Computed values

Compound  Symmetry  Case  Functional  Result
AlRu  No. 221  V_Ru–Br complex, Br coordinated by 8 Al and 6 Ru  r2SCAN  vibrational energy ħω of Br in the fixed host (lowest of three modes) 11 meV; vibrational energy ħω of Br in the fixed host (middle of three modes) 11 meV; vibrational energy ħω of Br in the fixed host (highest of three modes) 11 meV
Si2Ti  No. 63  interstitial bromine (Br_i) diffusion, Br displacing Si from its lattice site at rest, top saddle point for migration within (010), 8 Si + 2 Ti neighbours, Si host atoms off their ideal sites  r2SCAN  vibrational energy ħω of Br in the fixed host (lower of two modes across the path) 16 meV; vibrational energy ħω of Br in the fixed host (higher of two modes across the path) 31 meV